First-principles data

## Sc$_{4}$Pd$_{5}$In (P4/mmm)
r²SCAN results
formation energy: -0.87 eV/atom

## Ir$_{3}$Ge (Pm$\bar{3}$m)
rVV10 results
bulk modulus: 249 GPa